ZnGe(SO4)3 (R3c) | r²SCAN shifted to the HSE06 gap | n∞: 1.63 | electronic dielectric constant: 2.66 | refractive index n (λ = 589 nm): 1.64 | long-wavelength birefringence: 0.001 | double refraction for 589 nm light: 0.000 | Abbe number Vd: 67
LiPbRhF6 (P-31c) | r²SCAN shifted to the HSE06 gap | n∞: 1.69 | electronic dielectric constant: 2.84 | refractive index n (λ = 589 nm): 1.71 | long-wavelength birefringence: 0.018 | double refraction for 589 nm light: 0.021 | Abbe number Vd: 34
C₂₂H₁₆Cl₂N₆O₄ (P1̄) | r²SCAN+rVV10 shifted to the HSE06 gap | n∞: 1.83 | electronic dielectric constant: 3.35 | refractive index n (λ = 589 nm): 1.95 | long-wavelength birefringence: 0.443 | double refraction for 589 nm light: 0.502 | photon energy at which the direct absorption coefficient reaches 1 μm⁻¹: 2.47 eV
Bi3SCl7 (P3m1) | r²SCAN+rVV10 shifted to the HSE06 gap | n∞: 2.20 | electronic dielectric constant: 4.84 | refractive index n (λ = 589 nm): 2.31 | long-wavelength birefringence: 0.103 | double refraction for 589 nm light: 0.121 | Abbe number Vd: 15